Calculated properties

[PBE] Ti4Nb2C3N3 [Pm], +0.8% biaxial strain in the (001) plane: DOS within ~0.4 eV of EF = 0.338 states/eV per atom
[AM05] AlGaNAs [Cm], Cm order with 56% unlike pairs: DOS within ~0.4 eV of EF = 0.137 states/eV per atom
[LDA] monoclinic ordered Ge₁.₅Si₁.₅P₄ [Pm, #6] (remark: doubtful): DOS within ~0.4 eV of EF = 0.225 states/eV per atom
[PBEsol] monoclinic Ta₃V₃B₈ [Cm, #8], -3.6% biaxial strain in the (001) plane: DOS within ~0.4 eV of EF = 0.346 states/eV per atom, strain energy Es = 52.55 meV atom⁻¹, average in-plane stress (tensile positive) = -25.86 GPa
[PBE] monoclinic TiNbCN [Cm, #8]: DOS within ~0.4 eV of EF = 0.344 states/eV per atom
[PBEsol] tetragonal RuIrO₄ [P4̄2₁m, #113], -1.5% biaxial strain in the (110) plane: DOS within ~0.4 eV of EF = 0.478 states/eV per atom, strain energy Es = 11.59 meV atom⁻¹, average in-plane stress (tensile positive) = -11.76 GPa
[GFN1-xTB (tight binding)] W6ZnSiSe6 [P-6], +0.75% uniaxial strain along [0001]: DOS within ~0.4 eV of EF = 0.113 states/eV per atom, strain energy Es = 1.047 meV atom⁻¹, applied uniaxial stress (σ > 0 for tension) = 2.209 GPa
[vdW-DF-cx] tetragonal Pb₃SnNb₂O₉ [P4/mmm, #123], on the lattice of Pb3SnTi2O9: DOS within ~0.4 eV of EF = 0.270 states/eV per atom
[GFN1-xTB (tight binding)] ScB3P4 [Amm2], on the lattice of AlB3P4: DOS within ~0.4 eV of EF = 0.678 states/eV per atom
[AM05] Pd8In3Sn [P-6m2], at 12 GPa: DOS within ~0.4 eV of EF = 0.357 states/eV per atom
[LAK] monoclinic Ni₅Ge₃ [C2/c, #15]: DOS within ~0.4 eV of EF = 0.521 states/eV per atom
[SCAN] tetragonal Ru₂Pd₃Si₁₀ [I4/mmm, #139]: DOS within ~0.4 eV of EF = 0.295 states/eV per atom
[r2SCAN] vanadium dioxide(B) [C2/m, #12], +1.6% biaxial strain in the (001) plane: DOS within ~0.4 eV of EF = 0.374 states/eV per atom, spin polarization P close to the Fermi level = 99.99 %, largest on-site spin moment = 0.895 μB
[PBEsol] monoclinic CoCu₃Al₈ [C2, #5], +1.5% biaxial strain in the (001) plane, other dimensions held: DOS within ~0.4 eV of EF = 0.406 states/eV per atom, strain energy Es = 4.902 meV atom⁻¹, average in-plane stress (tensile positive) = 3.668 GPa
[PBEsol] orthorhombic TaNb₅N₆ [Imm2, #44]: DOS within ~0.4 eV of EF = 0.148 states/eV per atom
[optB88-vdW] trigonal NbWMo₂Se₈ [P3m1, #156]: DOS within ~0.4 eV of EF = 0.219 states/eV per atom